Calculated properties

A Rh-for-Mo substitution in 3R-MoS2 (space group R3m) was studied in HSE06 (remark: a charge may not be stable), where its lowest stable charge equals -2 e.
Within rev-vdW-DF2, the reaction Pt(MeCp)(CH3)3* → Pt(cyclo[C(CH2)CHCHCHCH])(CH3)3* + H* on Pt(111) (remark: this method puts whole depositions too far uphill; an adsorbate's ring lies on the surface, and has nearly left its metal) is found to have a reaction energy (each species adsorbed separately) of -1.36 eV.
A W-for-Al substitution in ordered Ga0.5Al0.5Sb (space group P-4m2) (chemically ordered alloy) was studied in DD-RSH-CAM, where its emission width at 300 K (hole capture at charge 0) equals 0.23 eV.
Within r2SCAN ΔSCF on r2SCAN+rVV10 geometries, an N atom (in C8H24N4Ta; bonded to 2 C and Ta; one of 2 alike) of the adsorbed product of the step O-H* + Ta(NMe2)5 → O-Ta(NMe2)4* + HNMe2 on OH-terminated m-HfO2(001) (7.6 bridging OH nm⁻²) (coverage = 0.95/nm2) (remark: its lab check passed, but had no case like this; the product may have lower forms) is found to have a core-level N 1s binding energy (from the vacuum level of the adsorbate-free surface, calibrated to one measured line) of 402.81 eV.
Within DD-RSH-CAM, a Re-for-Bi substitution in BiSbTe3 (space group P2/m) (chemically ordered alloy) (remark: an unsure finite-size correction; spin-orbit coupling matters here, and is left out; less sure for a partly filled d or f shell; this method missed its lab check) is found to have a transition level above valence band (+1/0) of 0.36 eV and a transition level below conduction band (+1/0) of 0.11 eV.
the gas-phase dissociative ionization e⁻ + Ru(CO)2(tBu-dad) → Ru(CO)(tBu-dad) + CO⁺ + 2 e⁻ (tBu-dad: 1,4-di-tert-butyl-1,4-diazabutadiene) was studied in r2SCAN-D4//ωB97X-D3(BJ) (remark: not checked against measurements; a ground state's spin is unsure), where its thermochemical threshold energy at 0 K equals 15.88 eV.
N on O's site near the interface of amorphous Al2O3 on β-Ga2O3(-201) (distance into β-Ga2O3 from interface 1: 3.3 Å) was studied in HISS (remark: one site in one model; includes a wider rearrangement of the stack; an unsure charge correction; the same calculation in HSE06 missed its lab check), where its transition level above valence band of β-Ga2O3 (+5/+2) equals 1.46 eV.
An O atom (bonded to 2 In and 1 Ga; 3.00 Å from the defect) at an O vacancy holding two H (charge +2; as one H on metal and a hydroxyl; the missing O was bonded to 3 In and 1 Ga; nearest metals In at 2.1 Å, In at 2.2 Å, Ga at 2.4 Å, In at 2.4 Å and Ga at 3.7 Å) in non-crystalline In–Ga–Zn oxide with [In]:[Ga]:[Zn] = 3:2:1 was studied in r2SCAN (remark: such values missed their lab check; a learned potential made the glass), where its quadrupole coupling C_Q of ¹⁷O equals 5.12 MHz and its field-gradient asymmetry η equals 0.54.
the gas-phase silylation Mo((CH3)3CN)2Cl2 + SiH4 → Mo((CH3)3CN)2(SiH3)Cl + HCl was studied in PBE0-D3(BJ)//ωB97X-D3(BJ) (remark: not checked against measurements), where its reaction enthalpy at 298 K equals 91.0 kJ/mol.
The removal of one surface atom as W(g) on W(110) surface carrying 4.7 adsorbed sulfur atoms per nm², with no termination before adsorption (A = 0.85 nm² per surface cell) was studied in r2SCAN+rVV10 (remark: not checked against measurements; an upper bound), where its removal energy (at the easiest site found, with any ligands taken from the surface) equals 9.51 eV.
Within LDA, Nd-doped m-ZrO2 (P21/c), 6.25 cat% Nd, with 1.56% compensating O vacancies (epitaxial constraint: polar phase (111), biaxial strain +2%, orientation of lowest energy for this phase, 1 SQS, Zr30Nd2O63) (remark: not checked against measurements) is found to have an energy relative to the polar Pca21 film of -3.8 meV per formula unit.
Within r2SCAN+rVV10//rev-vdW-DF2, CHC adsorbed on Al/Cu-terminated η2-CuAl(001) (axes b < c < a) (remark: the same calculation in rev-vdW-DF2 missed its lab check) is found to have a formation energy (against CH4(g) and H2(g)) of 3.97 eV.